First-principles data

r2SCAN on HSE06 geometries gives a pair made of a H interstitial defect and a Sc-for-Mg substitution in rock salt MgO (charge +1, spin 1/2, about C3v symmetry, nucleus: Mg with 6 O at 2.08 to 2.11 Å, 3.38 Å from the atom with the most spin, mean of 3 alike) (remark: this charge is never the stable one; the isotropic part lacks core polarization) a ²⁵Mg isotropic hyperfine coupling constant of -0.67 MHz and an axial component b of the ²⁵Mg hyperfine tensor (A_∥ = A_iso + 2b) of -0.20 MHz. r2SCAN on HSE06 geometries predicts that a pair made of a H interstitial defect and a Mg-for-Al substitution in wurtzite AlN (charge -1, spin 1/2, about Cs symmetry, nucleus: N with 4 Al at 1.87 to 1.92 Å and 1 H at 2.14 Å, 2.14 Å from the atom with the most spin) (remark: this charge is never the stable one; in a test radical the isotropic part was over 25% off the all-electron value) has an isotropic hyperfine parameter A_iso of ¹⁴N of 12.4 MHz and a ¹⁴N dipolar HFCC A_dip (A∥ = A_iso + 2A_dip) of 2.96 MHz. DFT-PBEsol gives Ta substituting for Rh at the Σ3 (111)[1-10] symmetric tilt grain boundary in CsCl-type RhAl (one solute atom per 0.61 nm²) (remark: not checked against measurements; the fracture surfaces are metastable) a solute-induced change in the work of separation per solute atom in the Rice-Wang model, lowest-energy site on either fracture surface (negative = embrittling) of -0.67 eV. r2SCAN+rVV10//rev-vdW-DF2 gives the surface reaction AlH(CH3)2(ads) + NiCl2(ads) → AlH(CH3)2Cl(ads) + NiCl(ads) on Al-terminated NiAl(100) (remark: this method puts whole depositions too far uphill; a bond is so stretched that an adsorbate may be little more than its pieces) a ΔE_r (each adsorbed species calculated separately) of 0.18 eV. HSE06 ΔSCF on r2SCAN+rVV10 geometries predicts that a C atom (bonded to 3 H and Al; one of 2 alike) of intact adsorbed AlHMe2 on Cl–Si(100)(2×1) with one Si–Cl bond per dimer atom (surface concentration Γ = 0.85 nm⁻²) (remark: its lab check passed, but had no case like this; at best metastable, as a reacted form is lower) has a C 1s binding energy (referenced to the vacuum level of the adsorbate-free surface, calibrated to one measured line) of 288.14 eV. hybrid DFT (HSE06) gives K on In's site in zinc-blende InP (space group F-43m) (charge -2, K relaxed off the site) an interatomic distance from K to each of its 3 nearest P among the neighbours of K and of its original site of 2.93 Å, a longitudinal force constant between K and each of the 3 nearest P atoms neighboring it or its starting site of 3.0 eV/Å², a distance r(K–P) to the 4th nearest P (counting atoms neighbouring K or its site before relaxation) of 2.97 Å and a radial force constant for the 4th shortest K–P contact (counting P atoms neighbouring K or its unrelaxed site) of 2.9 eV/Å². rev-vdW-DF2 predicts that *SiF3 → *SiF2 + *F over Pt(111) (remark: not checked against measurements) has a ΔE_r (each adsorbed species calculated separately) of 1.52 eV. rev-vdW-DF2 predicts that TaH3Cp2 adsorbed on N-terminated ε-TaN(10-11) (remark: this method missed its lab check; an adsorbate's ring lies on the surface, and has nearly left its metal) has a surface binding energy of the adsorbate, E_b (negative if bound) of -3.49 eV and a formation energy referenced to solid Ta and gas-phase CH4 and H2 of 7.39 eV. DFT (r2SCAN) predicts that an O atom (of a hydroxyl; neighbours Ga at 1.97 Å (which has 5 O), Ga at 1.97 Å (5 O); H at 0.974 Å; 0.97 Å from the defect) at interstitial H (charge +1; as a hydroxyl; nearest metals Ga at 2.4 Å, Ga at 2.5 Å, Ga at 2.9 Å, Ga at 2.9 Å and In at 3.4 Å) in amorphous In-Ga-Zn oxide (In:Ga:Zn = 2:3:1) (remark: not checked against measurements; a learned potential made the glass; without the cell's charged background, about 0.2 eV higher per unit of positive charge; with the core hole its sign may differ) has an O 1s binding energy shift without final-state effects, relative to the O average in the defect-free film of 0.78 eV and an initial-state ΔBE(O 1s) vs. the same atom without the defect of 0.66 eV. r2SCAN+rVV10//rev-vdW-DF2 gives CH3CH(CH3)OH adsorbed on the Ir(111) surface with 1.9 preadsorbed EtCp ligands per nm² (simulation cell of 1.61 nm² in the surface plane) (remark: the same calculation in rev-vdW-DF2 missed its lab check on clean surfaces) a surface binding energy of the adsorbate, E_b (negative if bound) of -0.86 eV. r2SCAN+rVV10//rev-vdW-DF2 predicts that Rh(acac)3* → Rh(acac)2* + acac* on C2H5-modified Rh(111) (C2H5 coverage 3.2 nm⁻²) (1.57 nm² cell, acac: acetylacetonate) (remark: the same calculation in rev-vdW-DF2 missed its lab check on clean surfaces' barriers; the energy of spin polarization is rev-vdW-DF2's; any barrier to entering the layer is left out; DFT didn't follow the whole path; the slab's lower magnetic state isn't used) has a transition-state energy referenced to the vapor-phase reactant of -0.85 eV. hybrid DFT (HSE06) gives Bi on Nb's site in ferroelectric LiNbO3 (space group R3c) (with the pure elements as reservoirs) (remark: a hybrid suits this metal reservoir poorly; not checked against measurements) a defect formation enthalpy with the Fermi energy at midgap of 7.73 eV, an equilibrium charge state for a mid-gap Fermi level of 0.00 e, a defect formation energy at the valence band maximum (q = +4) of 3.05 eV, a defect formation energy at the valence band maximum (q = 0) of 7.73 eV and a defect formation energy at the valence band maximum (q = -2) of 13.47 eV. rev-vdW-DF2 gives the band of the antisymmetric N-C stretch of CH3 bonded to N (mixed with the rock of CH3 bonded to N; the lower in wavenumber of 2 such; one mode per cell) at the reacting site after the step SiMe3(NMe2) → SiMe3* + NMe2* on clean W(110) (lateral cell size 1.1 nm²) (remark: not checked against measurements; the product may have lower forms) an absolute IR intensity A per cell (E-field perpendicular to the surface) of 0.0 km/mol. r2SCAN ΔSCF predicts that N on O's site next to a vacancy of Al in rhombohedral LaAlO3 (space group R-3c) (charge +2, atom: O with 1 N at 1.28 Å and 4 La at 2.67 to 3.00 Å, 1.3 Å from the defect) (remark: such values missed their lab check) has an initial-state contribution to the O 1s core-level shift relative to the perfect crystal of 4.12 eV. DFT (r2SCAN) predicts that interstitial H at the interfaces of Si3N4 on both polar surfaces of GaN (GaN side of interface 2, 2.5 Å in, N face (000-1) against Si3N4, bonds to 1 N when q = +1, to 2 Ga when q = -1) (remark: one site in one model; a metastable level in HSE06; the H stays a proton, with its electrons on the stack's own atoms; the same calculation in HSE06 missed its lab check) has a thermodynamic charge-state transition energy (0/-1) from the valence band top of GaN of 2.15 eV. DFT (r2SCAN) predicts that a pair made of a Si-for-In substitution and a Si-for-In substitution in cubic In2O3 (charge +2, C1 symmetry, local vibrational mode: the 7th highest of 8 found about its light atoms) (remark: its lab check passed, but had no case like this; further local modes may be missing) has a harmonic vibrational wavenumber of 705 cm⁻¹ and an ω_harm (both defect Si atoms as ³⁰Si instead of ²⁸Si) of 701 cm⁻¹. RPBE gives Mn substituting for Al at the coincidence interface of Al-terminated θ-CuAl2(001) with Ti(0001) (one solute atom per 1.08 nm², matched at 3:15 surface cells, rotated by 15°, Ti strained by 0.1% and -3.6%) (remark: not checked against measurements; an idealized interface, with no sites tried inside the Ti; the partner has distorted; the interface was relaxed in a higher electronic state) an energy of the solute at its most stable segregation site minus that on a substitutional site in bulk CuAl2 of -0.14 eV. r2SCAN+rVV10 predicts that ZnEt2 adsorbed on hydroxylated α-Al2O3(1-102), with 4.1 terminal OH and 4.1 bridging OH per nm² (0.82 intact molecules per nm²) has a min. d(Zn–O), adsorbate Zn to surface O of 2.12 Å, a min. d(C–Al), adsorbate C to surface Al of 2.11 Å, a largest Zn-C bond length change upon adsorption of 0.291 Å and a largest C-H bond length change upon adsorption of 0.013 Å. DD-PBE0 on HSE06 geometries predicts that Zn on La's site in hexagonal La2O3 (space group P-3m1) (charge 0, spin 1/2, about Cs symmetry, nucleus: Zn with 4 O at 2.00 to 2.11 Å, part of the defect, 3.33 Å from the atom with the most spin) (remark: a lower, rearranged state exists; the isotropic part lacks core polarization) has a ⁶⁷Zn isotropic hyperfine interaction A_iso of -2.19 MHz and a Zn-67 anisotropic HFCC A_dip (A∥ = A_iso + 2A_dip) of 0.08 MHz. harmonic transition-state theory on rev-vdW-DF2 gives the surface reaction MoF5(ads) + SiCl3(ads) → MoF4(ads) + SiCl3F(ads) on Si-terminated Mo5Si3(110) (remark: this method missed its lab check on barriers; a much lower path may exist; further bonds break past the saddle) a log₁₀(k_1/s⁻¹), forward step, per site with θ = 1 for each adsorbed reactant, T = 200 °C of -3.1, a log₁₀(k_1/s⁻¹), forward step, per site with θ = 1 for each adsorbed reactant, T = 300 °C of -0.3, a log₁₀(k_1/s⁻¹), forward step, per site with θ = 1 for each adsorbed reactant, T = 400 °C of 1.7 and a log10 k_b (s⁻¹ per site, unit coverages) at 300 °C of 3.2. r2SCAN+rVV10 on r2SCAN geometries gives the recoil ejection of AlF from the surface of initially bare Al(110), then modified (added F: 8.9 per nm²) (kick along the outward normal to the group AlF as a whole with ligands that it shared with its neighbours, which has 7 Al-Al and 1 F-Al bonds to the surface and whose Al lies 4.31 Å below the highest atom, 0.90 nm² cell at 0 K) (remark: the same calculation in r2SCAN missed its lab check on differences between elements' cohesive energies) an energy cost of removing a neutral AlF group with both fragment and surface held rigid of 4.77 eV. r2SCAN+rVV10 predicts that a Co interstitial defect in ZnMgSe2 (space group P-4m2, #115) (chemically ordered alloy) (remark: a lower state may be missing) has a N_unpaired (q = +2) of 3, a N_unpaired (q = +1) of 2, a N_unpaired (q = 0) of 1, a Co local moment for q = +2 (PAW sphere) of 2.37 Bohr magnetons, a Co local moment for q = +1 (PAW sphere) of 1.84 Bohr magnetons and a Co local moment for q = 0 (PAW sphere) of 1.26 Bohr magnetons. LAK on r2SCAN geometries predicts that W-doped InGaZnO4 (R3m, 4% of In sites, 4.9×10²⁰ cm⁻³) (Ga and Zn each in their own layers, supercell of neutral dopants, lattice constants from undoped r2SCAN, 3m dopant site, SOC not included) (remark: not checked against measurements; dopant states pin the Fermi level, so the carrier count is an estimate) has an E_F relative to the CB edge (undoped host, rigid bands, equal number of added electrons) of 0.588 eV and a DOS(E_F) of the pristine host under equivalent rigid-band electron doping of 9.2e+20 per eV per cm³. DFT-PBEsol predicts that randomly placed S atoms on Al sites in CuAl2 (space group I4/mcm) (6.2 per 100 lattice sites, or 9% of the Al sites) (remark: many defects may have changed form on relaxing) has a minimum interatomic distance r_min for S-S pairs of 3.22 Å, a shortest S–Cu distance of 2.30 Å, a shortest S–Al distance of 2.32 Å, a minimum interatomic distance r_min for Cu-Cu pairs of 2.38 Å, a shortest Cu–Al distance of 2.41 Å and a minimum interatomic distance r_min for Al-Al pairs of 2.61 Å.